Computed values

* Nd<sub>3</sub>Ni<sub>2</sub>In<sub>2</sub>Sn<sub>5</sub> (151) surface in #65: r2SCAN N<sub>2</sub> adsorption energy ΔE<sub>ads</sub> in the molecular state from r2SCAN -0.57 eV
* Mg<sub>2</sub>NiB<sub>6</sub> (001) surface in #55: RPBE RPBE-calculated carbon adsorption energy ΔE_C* 4.53 eV
* rutile FeO<sub>2</sub>: r2SCAN net magnetization 0.00 μB/atom
* TlZn<sub>2</sub>IrSe<sub>4</sub> in #164: HSE06 computed energy gap 1.30 eV
* Ti<sub>2</sub>BC in #51: r2SCAN net magnetization 0.00 μB/atom
* Sr<sub>5</sub>V<sub>3</sub>O<sub>12</sub>I in #176: HSE06 computed minimum vertical gap between the valence and conduction bands 3.71 eV, computed electronic band gap E<sub>g</sub> with SOC included 3.62 eV
* CrSn<sub>4</sub>O<sub>11</sub> in #2: r2SCAN+rVV10 crystal density 5.68 g/cm^3, E<sub>hull</sub> (compound itself excluded from the hull) 93 meV/atom, E<sub>coh</sub> 4.86 eV/atom
* InSe in P3m1: r2SCAN+rVV10 net magnetization 0.00 μB/atom
* NaGaSe<sub>2</sub> in #122: r2SCAN+rVV10 smallest vertical gap to the next band up among states near the conduction band edge 1.32 eV, smallest principal value of the conduction-band effective mass tensor 0.24 mₑ, heaviest principal electron mass 0.25 mₑ, energy separation between the CBM and the opposite-spin conduction band edge 0.00 eV, CB to CB+1 separation ΔE at the CBM k-point 1.40 eV, smallest separation ΔE<sub>min</sub> to the next band for near-edge hole states 0.52 eV
* Ga4SnO7 in Pmn21, (210) surface: r2SCAN surface energy γ 0.79 J m⁻²
* La<sub>12</sub>Ta<sub>3</sub>ReO<sub>28</sub> (121) surface in #6: r2SCAN (remark: may be polar) surface energy γ 1.09 J m⁻²
* Sc<sub>3</sub>Zr<sub>6</sub>C<sub>8</sub> in #162: r2SCAN elastic shear modulus 133 GPa, Young modulus 316 GPa